We ran DFT (PBEsol) on HgCu4 (I4/m) (+2% uniaxial strain along [110]) and found that its calculated energy gap is 0.0 eV.

We ran HSEsol on MgZnGa (I4mm) and found that its calculated energy gap is 0.0 eV.

When 4H-silicon carbide ((10-10)-plane biaxial strain: +1%, cell clamped out of plane) is calculated with HSE03, the calculated energy gap is 2.8 eV. In experiments on unstrained SiC (4H, P63mc), the band gap is 3.26 eV (indirect).

When orthorhombic Bi2 S2 Se1 (Immm) is calculated with HSEsol, the calculated energy gap is 1.2 eV.

When B3 beryllium selenide (biaxial ε∥ = +0.5%, (001) plane) is calculated with HSE06 hybrid DFT, the calculated energy gap is 3.5 eV. In experiments on unstrained BeSe (adamantine, F-43m), the band gap is 4.3 eV (300 K).

When orthorhombic Ir1 Ta1 Zn1 (Imm2) is calculated with DFT (PBEsol), the calculated energy gap is 0.0 eV.

When rhombohedral As1 B2 Na6 P3 (R3) is calculated with mBJ, the calculated energy gap is 2.6 eV.

When RePtMo2S8 (P-6m2) is calculated with HSE06+D3(BJ), the calculated energy gap is 0.0 eV.